Computed values

When a Hf atom (bonded to 4 N, and to O of the surface) of intact adsorbed Hf(NMe2)4 on hydroxylated monoclinic HfO2(-111), with 2.3 terminal OH, 2.3 bridging OH and 2.3 H2O per nm² (coverage 0.76 per nm²) is calculated with r2SCAN ΔSCF on r2SCAN+rVV10 geometries (remark: its lab check passed, but had no case like this; at best metastable, as a reacted form is lower; a bond of the surface opens; less sure for a transition metal in a compound), the ΔE$_B$(Hf 4f7/2) relative to the substrate line is -0.65 eV, the initial-state component of the Hf 4f7/2 binding energy shift with respect to the substrate line is -0.62 eV and the screening component of the substrate-referenced hafnium 4f7/2 binding-energy shift is -0.03 eV.